Q: What does r²SCAN on HSE06 geometries give for the P-Sc pair (P_Si–Sc_Si) in 4H-SiC (4H polytype, charge +1, spin 1/2, on the quasi-cubic site of Si and the quasi-cubic site of Si, about C1 symmetry, nucleus: Sc with 5 C at 2.09 to 2.93 Å, part of the defect, 2.15 Å from the atom with the most spin) (remark: transition-metal guests' couplings missed their lab check; rough, as it's sensitive to the k-mesh)?
A: The isotropic ⁴⁵Sc hyperfine coupling a is 38.2 MHz and the axial ⁴⁵Sc hyperfine coupling b (A∥ = a + 2b) is 30.1 MHz.